Computed values

LiMnF4 [C2/m] was studied in r2SCAN+U, where its relative mass loss Δm/m_0 for the first F2 release step equals 6.9 %.

Within r2SCAN, MnZrF8 [Cmmm] is found to have a relative mass loss Δm/m_0 for the first F2 release step of 6.4 %.

Within r2SCAN+U, MnF4 [Cmce] is found to have a relative mass loss Δm/m_0 for the first F2 release step of 14.5 %.

Within r2SCAN, Ba2SnF8 [C2/m] is found to have a relative mass loss Δm/m_0 for the first F2 release step of 7.0 %.

Within r2SCAN, BeMnF6 [P21/c] is found to have a relative mass loss Δm/m_0 for the first F2 release step of 10.7 %.